Computed values

Compound; Symmetry; System; Method; Remark; Result
Ti6MoFe; I4/mmm; -; HSE06; doubtful: it includes the strain energy of another functional's geometry; E_form 0.09 eV atom⁻¹
Ru2Co2Ag; I4mm; lattice fixed to that of Ru2Co2Cu; r2SCAN; -; computed band gap 0.00 eV
PuCo2; Fd-3m; -; PET-OMat-S (machine-learned potential); -; lowest Γ-point phonon frequency excluding acoustic modes (imaginary reported as negative) 74.98 cm^-1
Gd2Pt5Si2; P4/mmm; -; SevenNet-0 (machine-learned potential); -; lowest Γ-point phonon frequency excluding acoustic modes (imaginary reported as negative) 53.08 cm^-1
Zn4SSe3; Amm2; -; SG4; -; average electron effective mass 0.11 mₑ
Li9NO3; Pm-3m; -; PBEsol; -; "second-order elastic constant C44 64.51 GPa; median of the optical transition energies 7.548 eV; ν_H 0.161; longitudinal wave speed c_L in a polycrystal 9.072 km/s; polycrystalline transverse sound velocity 5.767 km/s; Debye temperature Θ_D from the average sound velocity 936.7 K"
RbCrSe2; R-3m; parallel spins; SCAN0; -; net magnetization 0.75 μB/atom
Au3Cu7; C2/m; -; PET-OMAD-S (machine-learned potential); -; cell volume per atom 13.1 Å³ per atom
Ca2Ir3Si; R-3m; -; WC; -; density of states within about 0.2 eV of the Fermi energy 0.637 states/eV per atom
Pd3Co5; Pmm2; -; BEEF-vdW; -; "density of states within about 0.2 eV of the Fermi energy 0.862 states/eV per atom; spin polarization around the Fermi energy -70.93 %; largest atomic spin magnetic moment 1.875 μB"
MoSn2S2Se4; P3m1; external pressure of 4.5 GPa; r2SCAN+rVV10; -; "reflectance at 589 nm 29.99 %; index of refraction at 589 nm 3.273; k (589 nm) 0.664; index of refraction at 193 nm 2.143; k (193 nm) 2.375"
Cd6Au; R-3; lattice fixed to that of Cd6Cu; r2SCAN; -; bulk modulus B_0 67 GPa